Computed values

Crystal, Symmetry, Case, experimental value, Functional, Remark, Result
tetragonal Ba4NaSb3O, #140, -, -, DFT-PBE, -, crystal density 4.940 g/cm3; mean nearest-neighbour (NN) spacing 2.869 Å; lattice parameter a 8.688 Å; unit cell dimension c 16.99 Å; mean bond length between the Na site and its 4 nearest neighbours 3.463 Å
Li2CdSiS4, I-4, -2% uniaxial strain along [001], "unstrained Li2CdSiS4 (orthorhombic, Pmn21): band gap = 3.76 eV", HSE06@PBE, -, calculated E_g^dir 4.329 eV
tetragonal Cu3Co3Mg2C2, #115, -, -, DFT-r2SCAN, -, mean density of states in a window of roughly ±0.2 eV centred on E_F 0.541 states/eV per atom
orthorhombic ordered Sr0.5Ca0.5ZrO3, #44, -, -, DFT-PBE, doubtful, harmonic mean of the directional hole effective masses 2.257 mₑ
L12 Ag3Au, -, -, -, PET-OMat-S (machine-learned potential), -, ΔE_f -0.1 eV atom⁻¹
rhombohedral NbHf3N4, #166, -, -, WC, -, mean density of states in a window of roughly ±0.2 eV centred on E_F 0.342 states/eV per atom
GeSiO4, P321, -1.6% biaxial strain in the (0001) plane, -, DFT-PBE, -, harmonic mean of the directional hole effective masses 2.194 mₑ; total energy per atom referenced to zero strain 2.274 meV per atom; average of the two in-plane principal stresses (tension taken as positive) -1.158 GPa
trigonal ordered In0.5Ga0.5N, #156, -, -, DFT-PBE, doubtful: the gap is so narrow that the bands may be inverted, electron effective mass 0.04 mₑ
orthorhombic Mn2Pb2Si2O9, #20, -, -, PBE+U, -, lattice parameter a 7.440 Å; lattice constant b 10.32 Å; unit cell dimension c 11.31 Å
tetragonal cupric oxide, #131, -, "CuO (tenorite, C2/c): density = 6.4 g/cm³", DFT-PBE, -, lattice parameter a 2.949 Å; unit cell dimension c 5.151 Å; crystal density 5.898 g/cm3; mean nearest-neighbour (NN) spacing 1.958 Å; smallest first-neighbour distance of oxygen 1.958 Å; maximum distance from O to its first-shell neighbors 1.958 Å
Mg2PbSi, P63/mmc, -, -, MACE-MPA-0 (machine-learned potential), -, V/N 26 A^3/atom
SnZr3S8, -, atomically thin sheet, -, DFT-PBE, -, ΔE_f -1.2 eV atom⁻¹